Simulation summary

With r2SCAN meta-GGA, we obtain for orthorhombic TaRe2B [Cmcm, No. 63] a net spin moment of 0.00 μB/atom.

Calculations on Mg4RhAg3 [P4/mmm] with r2SCAN+rVV10 yield a net spin moment of 0.00 μB/atom.